Task: estimate the DFT (r2SCAN) result for Sn7O8 (F-43m).
Answer: magnetic moment 0.00 Bohr magnetons per atom

Task: estimate the DFT (r2SCAN) result for CoPd5 (Cmmm).
Answer: magnetic moment 0.66 Bohr magnetons per atom